First-principles data

## In2ScAlN4 (Cm), +2% uniaxial strain along [100], other dimensions held
AM05 results
reciprocal of the direction-averaged inverse hole effective mass: 1.479 mₑ
E_strained − E_unstrained: 3.622 meV atom⁻¹
stress along the uniaxial loading direction (positive for tension): 4.524 GPa

## monoclinic Zn4Te2SSe (C2, No. 5), C2-type ordering
AM05 results
reciprocal of the direction-averaged inverse hole effective mass: 0.280 mₑ
energy relative to the ordered Amm2 structure: -2.026 meV atom⁻¹

## trigonal In2AlGaSSe3 (P3m1, No. 156), uniaxial strain ∥ [1-100]: +1.6%
DFT (LDA) results
reciprocal of the direction-averaged inverse hole effective mass: 0.168 mₑ

## hexagonal WMoS2Se2 (P-6m2, No. 187), uniaxial strain ∥ [1-100]: +1%
DFT (LDA) results
reciprocal of the direction-averaged inverse hole effective mass: 0.693 mₑ
E_strained − E_unstrained: 1.223 meV atom⁻¹
stress along the uniaxial loading direction (positive for tension): 2.141 GPa

## Cd3HgZn2Te6 (Cm)
DFT (PBE) results
reciprocal of the direction-averaged inverse hole effective mass: 0.097 mₑ

## rhombohedral Ti2Si3C5 (R3m, No. 160), -2.4% (0001) biaxial strain
rSCAN results
reciprocal of the direction-averaged inverse hole effective mass: 0.733 mₑ

## monoclinic Zn2HfSiO6 (P2_1/c, No. 14)
LAK results
remark: doubtful
reciprocal of the direction-averaged inverse hole effective mass: 1.770 mₑ

## Li2PbNb2O7 (I4/mmm)
r2SCAN+rVV10 results
reciprocal of the direction-averaged inverse hole effective mass: 0.979 mₑ

## Sn4S7Se (R3m)
mBJ results
reciprocal of the direction-averaged inverse hole effective mass: 1.061 mₑ

## cubic perovskite AlBiO3 (Pm-3m, No. 221), at 2.5 gigapascals
PBEsol+D3 results
remark: doubtful
reciprocal of the direction-averaged inverse hole effective mass: 1.259 mₑ

## monoclinic K2ClBr (C2/m, No. 12)
DFT (PBEsol) results
remark: doubtful
reciprocal of the direction-averaged inverse hole effective mass: 1.570 mₑ

## trigonal Cd3ZnSe4 (P3m1, No. 156), ε_biax = -2.25% in the (0001) plane, all other strains zero
DFT (PBE) results
reciprocal of the direction-averaged inverse hole effective mass: 0.227 mₑ
E_strained − E_unstrained: 10.40 meV atom⁻¹
average in-plane stress (tensile positive): -2.792 GPa

## monoclinic MgZn7O8 (Pm, No. 6), uniaxial strain ∥ [010]: -1.6%
r2SCAN+D3(BJ) results
reciprocal of the direction-averaged inverse hole effective mass: 0.662 mₑ

## GeBi2Sb2Te7 (P3m1)
DFT (LDA) results
remark: doubtful: the gap is so narrow that the bands may be inverted
reciprocal of the direction-averaged inverse hole effective mass: 0.077 mₑ

## wurtzite tin carbide, -0.75% (0001) biaxial strain
PW91 results
reciprocal of the direction-averaged inverse hole effective mass: 0.217 mₑ

## In2GaAl4N7 (Imm2)
DFT (PBE) results
reciprocal of the direction-averaged inverse hole effective mass: 0.541 mₑ